* CoCuGaAs (Pmn21), Sn substituting for Ga, 1 in 8: GGA-PBEsol density of states within about 0.4 eV of the Fermi level 0.452 states/eV per atom
* cubic Hg1 Sr1 (No. 221): WC density of states within about 0.4 eV of the Fermi level 0.689 states/eV per atom